| Formula | Space group | Case | Method | Remark | Result |
|---|---|---|---|---|---|
| AlB3N4 | P-4m2 | +3% biaxial strain in the (110) plane, other dimensions held | SCAN | - | conduction-band effective mass 0.46 m0 |
| NiPdSn8 | C222 | - | r2SCAN meta-GGA | - | atomic volume 23.4 Å3/atom |
| BaSrSb4O12 | P2/m | -2.25% biaxial strain in the (001) plane | HSE06@PBE | - | theoretical minimum direct band gap 4.976 eV |
| Pb2HfTiO6 | Pmm2 | biaxial ε_∥ = -1.6%, (001) plane | MACE-MPA-0 (machine-learned potential) | - | atomic volume 14.0 Å3/atom |
| HfZrN2 | R3m | - | PET-MAD-S 1.6 (machine-learned potential) | - | G_H 62.83 GPa; polycrystalline Young's modulus (Hill) 169.2 GPa; C11 274.4 GPa; C12 144.5 GPa; C13 133.6 GPa; C33 276.3 GPa |
| InGa2Al2N5 | R3m | (11-20) plane strained biaxially by -2.4%, remaining dimensions unchanged | DFT (PBEsol) | - | reciprocal of the direction-averaged inverse hole effective mass 0.677 m0; strain energy 20.10 meV per atom; average in-plane stress (σ_xx + σ_yy)/2 (tensile > 0) -11.71 GPa |
| K2Sb2TiS6 | P-3 | - | HSEsol | - | theoretical electronic band gap 1.39 eV |
| ordered Sn0.5Ge0.5O | Cm | - | HSE06 hybrid DFT | - | theoretical minimum direct band gap 2.694 eV |
| InGa2N3 | P3m1 | - | MACE-MPA-0+D3(BJ) (machine-learned potential) | - | atomic volume 12.8 Å3/atom |
| Cd2BiI | - | 2D form | PET-OMat-S (machine-learned potential) | - | formation energy from the elements -0.17 eV/atom |
| AlB2N3 | Imm2 | under +2.25% shear between [010] and [001] | mBJ | - | conduction-band effective mass 0.43 m0 |
| ScBN2 | P-3m1 | - | rev-vdW-DF2 | without LO-TO splitting | maximum zone-center phonon frequency (no LO-TO splitting) 907 cm^-1 |